Simulation summary

AlN(10-10) surface with one NH<sub>2</sub> bonded to each topmost Al atom and one H to each topmost N atom, reaction N-H* + N-Al(NH2)2* → (N)2Al(NH2)* + NH3 (condensation; following N-H* + AlMe3 → N-AlMe2* + CH4 and then N-AlMe2* + NH3 → N-AlMe(NH2)* + CH4 and then N-AlMe(NH2)* + NH3 → N-Al(NH2)2* + CH4; the grafted Al is bonded to one N and one NH2 of the surface), 0.93 nm² cell; RPBE//r2SCAN+rVV10 (remark: not checked against measurements; may be largely strain); activation energy E<sub>a</sub>: 0.49 eV; reverse energy barrier from the product state before desorption: 0.22 eV
O dangling bond (backed by one Al) near the interface of amorphous Al<sub>2</sub>O<sub>3</sub> on monolayer MoS<sub>2</sub>, 0.9 Å into the amorphous Al2O3 from interface 2, total charge 0, reaction: O-H → bare O + H on a nearby anion; r2SCAN+rVV10 + transition-state theory with a kT/h prefactor (remark: one path at one site in one model; a route with other bond changes is lower; not checked against measurements); common logarithm of the forward rate coefficient in s⁻¹, with zero-point correction, at 125 °C: -31.6; common logarithm of the forward rate coefficient in s⁻¹, with zero-point correction, at 400 °C: -13.2; log10 k<sub>r</sub> (s⁻¹, ZPE-corrected, T = 125 °C): 9.0; log10 k<sub>r</sub> (s⁻¹, ZPE-corrected, T = 400 °C): 10.8